DFT results

## PtAl4Si (space group R-3m), neutral Pt vacancy, 24-atom cell, from the pure elements
LDA results
remark: doubtful: it includes the strain energy of another functional's geometry
formation energy: 4.23 eV

## Ta<sub>2</sub>Nb<sub>5</sub> (space group I4/mmm), neutral V<sub>Ta</sub> defect, Nb-rich limit, 35-atom supercell
LDA results
remark: doubtful: it includes the strain energy of another functional's geometry
formation energy: 3.73 eV

## Ti3Nb2 (space group I4/mmm), neutral Ti vacancy (next to 5 Nb and 5 Ti), 25-atom cell
r2SCAN results
DOS within ~0.4 eV of E<sub>F</sub>: 1.300 states/eV per atom

## Na<sub>2</sub>MnGeO<sub>4</sub> (space group Pc), Fe<sub>Mn</sub> defect, 1 out of 4
r2SCAN results
substitution energy: 1.52 eV

## La<sub>2</sub>Ag<sub>2</sub>SiSn(11-20) slab (space group P3m1), 4.6 Å slab
PBEsol results
mean nearest-neighbour (NN) spacing: 2.796 angstrom
slab thickness between the outermost nuclei: 3.027 angstrom
closest atom–atom distance: 2.598 angstrom

## D03 Ta3W (space group Fm-3m), (110) surface, 4.6 Å film
r2SCAN+SOC results
E<sub>vac</sub> − E<sub>F</sub>: 4.63 eV

## Ba<sub>8</sub>Zn<sub>3</sub>HgO<sub>12</sub> (space group P1)
HSE06 results
average distance from Hg to its 4 nearest neighbors: 2.225 angstrom

## mercuric selenide (HgSe) (space group P4<sub>2</sub>/mnm), Ag<sub>Hg</sub> defect, 1 out of 16
HSE06 results
remark: doubtful
total magnetization of the cell: 0.250 μB
largest on-site spin moment: 0.031 μB

## Ni5GeAs2 (space group Immm), (001) surface, 11.2 Å film
r2SCAN results
E<sub>surf</sub>: 1.12 J/m^2

## Au2Ga5 (space group C2/c)
PBEsol results
mean atomic volume: 17.4 Å^3/atom

## bixbyite scandia, H<sub>O</sub> defect, 1 out of 24
HSE06 results
substitution energy: 6.13 eV

## ZrTi4Se10 (space group P-3m1), neutral Se vacancy (site 3 of 5), 45-atom cell
rVV10 results
DOS within ~0.4 eV of E<sub>F</sub>: 0.480 states/eV per atom